Calculations on triclinic ordered Rb0.5Na0.5GeI3 (#1) with r2SCAN meta-GGA yield a density of 4.19 g/cm³, an energy above competing phases of 26 meV/atom and a cohesive energy of 2.52 eV/atom.
With r2SCAN+rVV10, we obtain for monoclinic InN2H6F3 (#12) a net magnetic moment of 0.00 μB per atom.
Calculations on cubic SnPdMg (#216) with r2SCAN meta-GGA yield a lowest optical vibration at Γ of 152 cm⁻¹ and a highest vibration at Γ, without the longitudinal shift of 226 cm⁻¹.
Calculations on V4MoO13 (Pm) with r2SCAN meta-GGA yield a volume of 13.0 Å³ per atom.
Calculations on WOCl3 (Immm) with r2SCAN meta-GGA yield a net magnetic moment of 0.00 μB per atom.
Calculations on orthorhombic CdHgNa7 (#22) with r2SCAN, from the optical spectrum yield a plasma energy of the free electrons of 5.28 eV.
With r2SCAN meta-GGA, we obtain for rhombohedral Y2PaCH4 (#160) a net magnetic moment of 0.00 μB per atom.
With r2SCAN meta-GGA, we obtain for monoclinic HF4N (#4) an electronic permittivity by r2SCAN of 1.82.